{"formula": "CdCr3O7 (cadmium chromium oxide)", "sg": "R-3, rhombohedral", "xc": "r²SCAN", "computed E_CBM − E_VBM over the mesh k-points only (may exceed the true Eg, taken as 0 if below 0.1 eV) [eV]": 0.00}
{"formula": "Bi5FeTi3O15 (bismuth iron titanium oxide)", "sg": "Cm, monoclinic", "xc": "PBE+U", "computed E_CBM − E_VBM over the mesh k-points only (may exceed the true Eg, taken as 0 if below 0.1 eV) [eV]": 1.61}